Computed values

Calculations on Al(CH3)2Cp adsorbed on Al-terminated D023-ZrAl3(110) with detailed balance with unit sticking on r2SCAN+rVV10//rev-vdW-DF2 (remark: the same calculation in rev-vdW-DF2 missed its lab check on binding energies; some starts fell apart, so it may be short-lived) yield a log10(k$_{des}$/s⁻¹) at 200 °C of 2.7, a log10(k$_{des}$/s⁻¹) at 300 °C of 5.5 and a log10(k$_{des}$/s⁻¹) at 400 °C of 7.4.
Calculations on Al(EtCp)Cl2 adsorbed on Al-terminated NiAl(100) with detailed balance with unit sticking on RPBE//rev-vdW-DF2 (remark: the same calculation in rev-vdW-DF2 missed its lab check on binding energies; an adsorbate's ring lies on the surface, and has nearly left its metal) yield a log10(k$_{des}$/s⁻¹) at 200 °C of 1.3, a log10(k$_{des}$/s⁻¹) at 300 °C of 4.3 and a log10(k$_{des}$/s⁻¹) at 400 °C of 6.4.